Simulation summary

PtGeS (Pca2₁, #29); PET-MAD-S 1.6 (machine-learned potential); orientation-averaged phonon thermal conductivity at room temperature: 23.80 W/(m K); directionally averaged lattice thermal conductivity at room temperature without isotope scattering: 24.63 W/(m K)
Mg₄SnSiO₈ (F4̄3m, #216); PET-OMat-S (machine-learned potential); orientation-averaged phonon thermal conductivity at room temperature: 9.446 W/(m K); directionally averaged lattice thermal conductivity at room temperature without isotope scattering: 9.622 W/(m K)
CsLaSTe (R3m, #160); PET-MAD-S 1.6 (machine-learned potential); orientation-averaged phonon thermal conductivity at room temperature: 1.833 W/(m K); phonon thermal conductivity perpendicular to the c-axis at room temperature: 2.126 W/(m K); lattice thermal conductivity κ_L along c at room temperature: 1.246 W/(m K); directionally averaged lattice thermal conductivity at room temperature without isotope scattering: 1.842 W/(m K)
ordered Mg₀.₇₅Zn₀.₂₅O (Pmm2, #25); PET-OMat-S (machine-learned potential); orientation-averaged phonon thermal conductivity at room temperature: 21.43 W/(m K); directionally averaged lattice thermal conductivity at room temperature without isotope scattering: 22.10 W/(m K)
ordered CdSe₀.₇₅S₀.₂₅ (P4̄3m, #215); r²SCAN; orientation-averaged phonon thermal conductivity at room temperature: 8.895 W/(m K); directionally averaged lattice thermal conductivity at room temperature without isotope scattering: 9.221 W/(m K)
zinc-blende GaAs (F-43m); r²SCAN; orientation-averaged phonon thermal conductivity at room temperature: 43.69 W/(m K); directionally averaged lattice thermal conductivity at room temperature without isotope scattering: 44.84 W/(m K); vs lab value: thermal conductivity = 0.46 W/(cm K) (300 K)
sodium lithium zirconium oxide (Na₂Li₂ZrO₄) (C2/m, #12); r²SCAN; orientation-averaged phonon thermal conductivity at room temperature: 8.253 W/(m K); directionally averaged lattice thermal conductivity at room temperature without isotope scattering: 8.312 W/(m K)
ordered Mg₀.₅Cd₀.₅Se (P4̄m2, #115); GGA-PBEsol; orientation-averaged phonon thermal conductivity at room temperature: 6.454 W/(m K); phonon thermal conductivity perpendicular to the c-axis at room temperature: 6.847 W/(m K); lattice thermal conductivity κ_L along c at room temperature: 5.669 W/(m K); directionally averaged lattice thermal conductivity at room temperature without isotope scattering: 6.636 W/(m K)
barium cadmium oxide (BaCd₂O₃) (P3̄m1, #164); GGA-PBEsol (remark: doubtful: two programs disagree under PBEsol); orientation-averaged phonon thermal conductivity at room temperature: 2.343 W/(m K); phonon thermal conductivity perpendicular to the c-axis at room temperature: 2.178 W/(m K); directionally averaged lattice thermal conductivity at room temperature without isotope scattering: 2.351 W/(m K)
TeSeO₆ (R32, #155), 2/2 superlattice; r²SCAN; orientation-averaged phonon thermal conductivity at room temperature: 33.33 W/(m K); phonon thermal conductivity perpendicular to the c-axis at room temperature: 28.70 W/(m K); lattice thermal conductivity κ_L along c at room temperature: 42.60 W/(m K); directionally averaged lattice thermal conductivity at room temperature without isotope scattering: 34.19 W/(m K)
rubidium aluminum silicide (RbAlSi) (P6̄m2, #187); GGA-PBEsol (remark: doubtful: two programs disagree under PBEsol); orientation-averaged phonon thermal conductivity at room temperature: 7.272 W/(m K); phonon thermal conductivity perpendicular to the c-axis at room temperature: 9.953 W/(m K); lattice thermal conductivity κ_L along c at room temperature: 1.910 W/(m K); directionally averaged lattice thermal conductivity at room temperature without isotope scattering: 7.345 W/(m K)
GaAlPSb (Pmm2, #25), under biaxial strain of +2% in the (010) plane; PET-MAD-S 1.6 (machine-learned potential); orientation-averaged phonon thermal conductivity at room temperature: 23.81 W/(m K); directionally averaged lattice thermal conductivity at room temperature without isotope scattering: 24.40 W/(m K)